Simulation summary

vanadium disilicide (space group P6_222), off-center N_Si | RPBE (remark: not checked against measurements) | formation energy relative to that of N's most stable site (extreme V-rich limit, where a native defect costs no energy): 0.00 eV | formation energy relative to that of N's most stable site (extreme Si-rich limit, where a native defect costs no energy): 2.23 eV | formation energy relative to that of N's most stable site (chemical potentials midway between their two extremes): 0.77 eV